First-principles data

Formula, Space group, Case, Method, Result
HP-KB3O5, -, at 600 K, r2SCAN, "median group velocity of heat-carrying phonons along the direction of highest thermal conductivity 2.4 km/s; median phonon lifetime (heat-carrying modes, κ_max direction) 0.64 ps"
orthorhombic BaPdO2, Cmcm, at 600 K, r2SCAN, κ-weighted median phonon group velocity for transport along the least conductive direction 1.3 km/s; median heat-carrier lifetime in the least thermally conductive direction 6.4 ps
hexagonal Mn4SiO7, P63, at 300 K, r2SCAN+U, "median group velocity of heat-carrying phonons along the direction of highest thermal conductivity 2.6 km/s; median phonon lifetime (heat-carrying modes, κ_max direction) 3.4 ps"
α-Pt2Si, -, at 300 K, r2SCAN, "median group velocity of heat-carrying phonons along the direction of highest thermal conductivity 1.7 km/s; median phonon lifetime (heat-carrying modes, κ_max direction) 14 ps"
orthorhombic CuPtPS2, Cmc21, at 600 K, r2SCAN, "median group velocity of heat-carrying phonons along the direction of highest thermal conductivity 2.4 km/s; median phonon lifetime (heat-carrying modes, κ_max direction) 18 ps"
orthorhombic Sr2YFeO5, Cmc21, at 600 K, r2SCAN+U, "median group velocity of heat-carrying phonons along the direction of highest thermal conductivity 2.1 km/s; median phonon lifetime (heat-carrying modes, κ_max direction) 1.7 ps"
monoclinic PtGeO4, C2/m, at 300 K, r2SCAN+rVV10, κ-weighted median phonon group velocity for transport along the least conductive direction 1.3 km/s; median heat-carrier lifetime in the least thermally conductive direction 63 ps
rhombohedral CdGa4As4Se, R3m, at 600 K, r2SCAN, κ-weighted median phonon group velocity for transport along the least conductive direction 1.8 km/s; median heat-carrier lifetime in the least thermally conductive direction 18 ps
MgB2C2, Pnnm, at 600 K, r2SCAN, κ-weighted median phonon group velocity for transport along the least conductive direction 4.0 km/s; median heat-carrier lifetime in the least thermally conductive direction 2.8 ps
trigonal Mo2Se3S, P3m1, at 600 K, r2SCAN+rVV10, "median group velocity of heat-carrying phonons along the direction of highest thermal conductivity 2.7 km/s; median phonon lifetime (heat-carrying modes, κ_max direction) 15 ps"
monoclinic Sn2TeSe3, Pm, at 600 K, r2SCAN+rVV10, κ-weighted median phonon group velocity for transport along the least conductive direction 1.1 km/s; median heat-carrier lifetime in the least thermally conductive direction 24 ps
SrCoOSe, P63mc, at 300 K, r2SCAN, κ-weighted median phonon group velocity for transport along the least conductive direction 1.8 km/s; median heat-carrier lifetime in the least thermally conductive direction 12 ps